First-principles data

Co(CO)2(NO)⁻ formation through loss of neutral PH3 in DEA to gaseous Co(CO)2(NO)(PH3) by B2GP-PLYP-D3(BJ)//ωB97X-D3(BJ) (remark: not checked against measurements) => thermodynamic threshold (T = 0 K) -0.21 eV
process MoOCl(OH)(g) + e⁻ → MoCl(OH)(g) + O⁺(g) + 2e⁻ by ωB97M-V//ωB97X-D3(BJ) (remark: not checked against measurements) => thermodynamic threshold (T = 0 K) 20.38 eV
gaseous Re(OH)4⁺, singlet, cation of: tetrahydroxorhenium by PBE0-D3(BJ)//ωB97X-D3(BJ) => singlet–triplet electronic energy gap (ET − ES) 0.25 eV
amorphous Ta2O5 with 4.7 OH per 100 Å² of surface, acetylacetone (enol) adsorbed, 1.27 nm² cell, gas at 10 Pa by transition-state theory on HSE06-D3(BJ)//r²SCAN+rVV10 (remark: not checked against measurements; one patch of a glass that a learned potential made; the slab has a lower form) => log10(θ) at adsorption-desorption equilibrium for the intact molecule, 250 °C, reactions ignored -1.5
hcp cobalt [P6_3/mmc, No. 194], substitutional vanadium dopant by RPBE (remark: this method missed its lab check) => algebraically smallest eigenvalue of Pij, the elastic dipole tensor (positive if the crystal expands) 0.6 eV, intermediate eigenvalue of the elastic dipole tensor (positive for lattice expansion) 1.6 eV, largest principal value of the elastic dipole tensor (positive for lattice expansion) 1.6 eV
wurtzite Al0.67Sc0.33N with La on 2.08% of the cation sites, stress-free, one quasi-random Al31Sc16LaN48 cell by DFT (r2SCAN) => open-circuit longitudinal sound velocity along the c axis 8.67 km s⁻¹
α-cristobalite SiO2(101) (Si-H coverage 4.9 nm⁻²), MoOCl4 adsorbed, 1.63 nm² cell, gas at 10 Pa by transition-state theory on optB88-vdW//r²SCAN+rVV10 (remark: not checked against measurements) => log10(θ) at adsorption-desorption equilibrium for the intact molecule, 250 °C, reactions ignored -7.6
surface reaction cyclo[CH(SiH)CHCHCHCH](ads) → Cp(ads) + SiH(ads) on Si-terminated IrSi(011) in the b < a < c setting by RPBE//rev-vdW-DF2 (remark: not checked against measurements) => reaction energy for separately adsorbed reactants and products 0.03 eV